Calculations on the reaction Zr(NMe2)4 → Zr(NMe2)3* + NMe2* (Zr(NMe2)4 = tetrakis(dimethylamido)zirconium) on bare W(110) (1.13 nm² cell) with r2SCAN+rVV10 (remark: crowded by its periodic images) yield a d_TS(Zr–N) of the bond cleaved in the reaction of 3.51 Å and a lower limit on the imaginary-mode wavenumber at the TS of 107 cm⁻¹. Calculations on the reaction Zr(NMe2)4 → Zr(NMe2)3* + NMe2* (Zr(NMe2)4 = tetrakis(dimethylamido)zirconium) on pristine (100) surface of TiN (A = 1.16 nm² per cell) with r2SCAN+rVV10 (remark: crowded by its periodic images) yield a d_TS(Zr–N) of the bond cleaved in the reaction of 3.43 Å and a lower limit on the imaginary-mode wavenumber at the TS of 153 cm⁻¹. With r2SCAN+rVV10, we obtain for the reaction Zr(NMe2)4 → Zr(NMe2)3* + NMe2* (Zr(NMe2)4 = tetrakis(dimethylamido)zirconium) on clean Mo(110) (A = 1.12 nm² per cell) a d_TS(Zr–N) of the bond cleaved in the reaction of 2.97 Å and a lower limit on the imaginary-mode wavenumber at the TS of 40 cm⁻¹.